DFT (r2SCAN) run on PdSr₂MgO₅ (space group Immm) finished: ρ = 5.056 g/cc, average nearest-neighbor distance ⟨d_NN⟩ = 2.166 Å, a = 3.810 Å, length of lattice vector b = 5.703 Å, c = 11.67 Å, mean distance between the magnesium site and the 10 closest atoms = 2.771 Å
DFT (r2SCAN) run on CoAlRu (space group Pmm2) (remark: not the ground state) finished: ρ = 8.432 g/cc, average nearest-neighbor distance ⟨d_NN⟩ = 2.490 Å, a = 2.827 Å, length of lattice vector b = 2.831 Å, c = 9.202 Å, mean distance between the aluminum site and the 12 closest atoms = 2.599 Å
DFT (r2SCAN) run on Pt₇Mn (space group I4/mmm) finished: ρ = 19.43 g/cc, average nearest-neighbor distance ⟨d_NN⟩ = 2.755 Å, a = 3.910 Å, c = 15.88 Å, mean distance between the manganese site and the 12 closest atoms = 2.755 Å
r2SCAN+rVV10 run on La₃Te₄ (space group R-3m) finished: ρ = 5.818 g/cc, average nearest-neighbor distance ⟨d_NN⟩ = 3.173 Å, a = 4.607 Å, c = 43.19 Å, average first-shell bond length around the Te site = 3.243 Å